[r2SCAN] Nb4GaSb2 [I4/mcm], 121Sb Mössbauer spectrum: Sb Mössbauer shift δ (w.r.t. InSb) = 1.64 mm/s, e²qQ for Sb = -2.51 mm/s, EFG tensor eigenvalue Vzz for Sb = 5.72 ×10²¹ V/m², η of the EFG at Sb = 0.58
[r2SCAN] AsCoO₆Sb [P-31c], 121Sb Mössbauer spectrum: Sb Mössbauer shift δ (w.r.t. InSb) = 7.83 mm/s, e²qQ for Sb = -3.15 mm/s, EFG tensor eigenvalue Vzz for Sb = 7.19 ×10²¹ V/m², η of the EFG at Sb = 0.00
[r2SCAN+rVV10] SbU [R-3m], 121Sb Mössbauer spectrum: Sb Mössbauer shift δ (w.r.t. InSb) = 1.28 mm/s, e²qQ for Sb = 1.12 mm/s, EFG tensor eigenvalue Vzz for Sb = -2.56 ×10²¹ V/m², η of the EFG at Sb = 0.00
[r2SCAN+rVV10] pyrargyrite Ag₃S₃Sb, 121Sb Mössbauer spectrum: Sb Mössbauer shift δ (w.r.t. InSb) = -3.96 mm/s, e²qQ for Sb = 9.88 mm/s, EFG tensor eigenvalue Vzz for Sb = -22.5 ×10²¹ V/m², η of the EFG at Sb = 0.00
[r2SCAN] BrCdS₂Sb [C2/m], 121Sb Mössbauer spectrum: Sb Mössbauer shift δ (w.r.t. InSb) = -6.42 mm/s, e²qQ for Sb = 10.27 mm/s, EFG tensor eigenvalue Vzz for Sb = -23.4 ×10²¹ V/m², η of the EFG at Sb = 0.09
[r2SCAN] MgRhPdSb [F-43m], 121Sb Mössbauer spectrum: Sb Mössbauer shift δ (w.r.t. InSb) = 2.45 mm/s, e²qQ for Sb = 0.00 mm/s
[r2SCAN+rVV10] SbNS2Cl6 [Immm], 121Sb Mössbauer spectrum: Sb Mössbauer shift δ (w.r.t. InSb) = 4.70 mm/s, e²qQ for Sb = 0.87 mm/s, EFG tensor eigenvalue Vzz for Sb = -1.98 ×10²¹ V/m², η of the EFG at Sb = 0.31
[r2SCAN] AuPtSb [C2/m], 121Sb Mössbauer spectrum: Sb Mössbauer shift δ (w.r.t. InSb) = -1.38 mm/s, e²qQ for Sb = 1.95 mm/s, EFG tensor eigenvalue Vzz for Sb = -4.46 ×10²¹ V/m², η of the EFG at Sb = 0.36
[r2SCAN] CaSbF5 [Pbcm], 121Sb Mössbauer spectrum: Sb Mössbauer shift δ (w.r.t. InSb) = -7.16 mm/s, e²qQ for Sb = 14.52 mm/s, EFG tensor eigenvalue Vzz for Sb = -33.1 ×10²¹ V/m², η of the EFG at Sb = 0.28
[r2SCAN] Sb₂Zn₃ [P-42₁m], 121Sb Mössbauer spectrum: Sb Mössbauer shift δ (w.r.t. InSb) = 0.46 mm/s, e²qQ for Sb = 1.64 mm/s, EFG tensor eigenvalue Vzz for Sb = -3.73 ×10²¹ V/m², η of the EFG at Sb = 0.58
[r2SCAN+rVV10] Br₃Cs₃I₆Sb₂ [P-3m1], 121Sb Mössbauer spectrum: Sb Mössbauer shift δ (w.r.t. InSb) = -7.94 mm/s, e²qQ for Sb = 1.53 mm/s, EFG tensor eigenvalue Vzz for Sb = -3.50 ×10²¹ V/m², η of the EFG at Sb = 0.00
[r2SCAN+rVV10] SSb₂Sr₄ [Cmce], 121Sb Mössbauer spectrum: Sb Mössbauer shift δ (w.r.t. InSb) = 1.27 mm/s, e²qQ for Sb = 3.36 mm/s, EFG tensor eigenvalue Vzz for Sb = -7.67 ×10²¹ V/m², η of the EFG at Sb = 0.63
[r2SCAN+rVV10] AgBiS₄Sb [Imma], 121Sb Mössbauer spectrum: Sb Mössbauer shift δ (w.r.t. InSb) = -4.40 mm/s, e²qQ for Sb = 1.97 mm/s, EFG tensor eigenvalue Vzz for Sb = -4.50 ×10²¹ V/m², η of the EFG at Sb = 0.36
[r2SCAN] Rh4Ge3Sb [Pm], 121Sb Mössbauer spectrum: Sb Mössbauer shift δ (w.r.t. InSb) = 1.51 mm/s, e²qQ for Sb = 6.00 mm/s, EFG tensor eigenvalue Vzz for Sb = -13.7 ×10²¹ V/m², η of the EFG at Sb = 0.07
[r2SCAN+rVV10] C10H16ClN2S4Sb [P-1], 121Sb Mössbauer spectrum: Sb Mössbauer shift δ (w.r.t. InSb) = -5.78 mm/s, e²qQ for Sb = 8.34 mm/s, EFG tensor eigenvalue Vzz for Sb = -19.0 ×10²¹ V/m², η of the EFG at Sb = 0.16
[r2SCAN+rVV10] Na₃Sb₂ScTe₆ [C2/m], 121Sb Mössbauer spectrum: Sb Mössbauer shift δ (w.r.t. InSb) = -7.03 mm/s, e²qQ for Sb = -0.10 mm/s, EFG tensor eigenvalue Vzz for Sb = 0.22 ×10²¹ V/m², η of the EFG at Sb = 0.06
[r2SCAN] FeSbTcTi [F-43m], 121Sb Mössbauer spectrum: Sb Mössbauer shift δ (w.r.t. InSb) = 4.22 mm/s, e²qQ for Sb = 0.00 mm/s
[r2SCAN+rVV10] La₄OSb₂ [I4/mmm], 121Sb Mössbauer spectrum: Sb Mössbauer shift δ (w.r.t. InSb) = 1.52 mm/s, e²qQ for Sb = 1.59 mm/s, EFG tensor eigenvalue Vzz for Sb = -3.62 ×10²¹ V/m², η of the EFG at Sb = 0.00
[r2SCAN] Tm5Si2Sb2 [Cmce], 121Sb Mössbauer spectrum: Sb Mössbauer shift δ (w.r.t. InSb) = 1.51 mm/s, e²qQ for Sb = 1.30 mm/s, EFG tensor eigenvalue Vzz for Sb = -2.96 ×10²¹ V/m², η of the EFG at Sb = 0.74
[r2SCAN+rVV10] As₂SbSr₃ [P-62m], 121Sb Mössbauer spectrum: Sb Mössbauer shift δ (w.r.t. InSb) = 0.57 mm/s, e²qQ for Sb = -19.23 mm/s, EFG tensor eigenvalue Vzz for Sb = 43.9 ×10²¹ V/m², η of the EFG at Sb = 0.00
[r2SCAN+rVV10] K2NaAlSb2 [Ibam], 121Sb Mössbauer spectrum: Sb Mössbauer shift δ (w.r.t. InSb) = 1.01 mm/s, e²qQ for Sb = 6.90 mm/s, EFG tensor eigenvalue Vzz for Sb = -15.7 ×10²¹ V/m², η of the EFG at Sb = 0.12
[r2SCAN+rVV10] La₆S₄Sb [Cmcm], 121Sb Mössbauer spectrum: Sb Mössbauer shift δ (w.r.t. InSb) = 1.25 mm/s, e²qQ for Sb = 4.40 mm/s, EFG tensor eigenvalue Vzz for Sb = -10.0 ×10²¹ V/m², η of the EFG at Sb = 0.33
[r2SCAN] Ag₂CaS₄Sb [I-4m2], 121Sb Mössbauer spectrum: Sb Mössbauer shift δ (w.r.t. InSb) = -5.93 mm/s, e²qQ for Sb = 2.14 mm/s, EFG tensor eigenvalue Vzz for Sb = -4.88 ×10²¹ V/m², η of the EFG at Sb = 0.00
[r2SCAN+rVV10] AtO₂RaSb [Cmcm], 121Sb Mössbauer spectrum: Sb Mössbauer shift δ (w.r.t. InSb) = -3.42 mm/s, e²qQ for Sb = 11.34 mm/s, EFG tensor eigenvalue Vzz for Sb = -25.9 ×10²¹ V/m², η of the EFG at Sb = 0.33
[r2SCAN] Cr₄SbSe₈ [R-3m], 121Sb Mössbauer spectrum: Sb Mössbauer shift δ (w.r.t. InSb) = -6.86 mm/s, e²qQ for Sb = 2.92 mm/s, EFG tensor eigenvalue Vzz for Sb = -6.65 ×10²¹ V/m², η of the EFG at Sb = 0.00
[r2SCAN] CaNi₂Sb₂ [C2/m], 121Sb Mössbauer spectrum: Sb Mössbauer shift δ (w.r.t. InSb) = 1.14 mm/s, e²qQ for Sb = -10.39 mm/s, EFG tensor eigenvalue Vzz for Sb = 23.7 ×10²¹ V/m², η of the EFG at Sb = 0.03
[r2SCAN] LiCuSbO4 [Imma], 121Sb Mössbauer spectrum: Sb Mössbauer shift δ (w.r.t. InSb) = 7.38 mm/s, e²qQ for Sb = -4.32 mm/s, EFG tensor eigenvalue Vzz for Sb = 9.85 ×10²¹ V/m², η of the EFG at Sb = 0.52
[r2SCAN] BaF₇SbZn [P2₁/c], 121Sb Mössbauer spectrum: Sb Mössbauer shift δ (w.r.t. InSb) = -8.94 mm/s, e²qQ for Sb = 9.89 mm/s, EFG tensor eigenvalue Vzz for Sb = -22.6 ×10²¹ V/m², η of the EFG at Sb = 0.24
[r2SCAN] GaSbZr₄ [P4/mcc], 121Sb Mössbauer spectrum: Sb Mössbauer shift δ (w.r.t. InSb) = 1.48 mm/s, e²qQ for Sb = -11.66 mm/s, EFG tensor eigenvalue Vzz for Sb = 26.6 ×10²¹ V/m², η of the EFG at Sb = 0.00
[r2SCAN] Ag₂GeS₄Sb [Pmn2₁], 121Sb Mössbauer spectrum: Sb Mössbauer shift δ (w.r.t. InSb) = -5.88 mm/s, e²qQ for Sb = 18.96 mm/s, EFG tensor eigenvalue Vzz for Sb = -43.2 ×10²¹ V/m², η of the EFG at Sb = 0.43
[r2SCAN] EuRu₄Sb₁₂ [Im-3], 121Sb Mössbauer spectrum: Sb Mössbauer shift δ (w.r.t. InSb) = -0.32 mm/s, e²qQ for Sb = 8.09 mm/s, EFG tensor eigenvalue Vzz for Sb = -18.4 ×10²¹ V/m², η of the EFG at Sb = 0.45
[r2SCAN] GaLa₄Sb [C2/c], 121Sb Mössbauer spectrum: Sb Mössbauer shift δ (w.r.t. InSb) = 1.32 mm/s, e²qQ for Sb = -2.90 mm/s, EFG tensor eigenvalue Vzz for Sb = 6.62 ×10²¹ V/m², η of the EFG at Sb = 0.02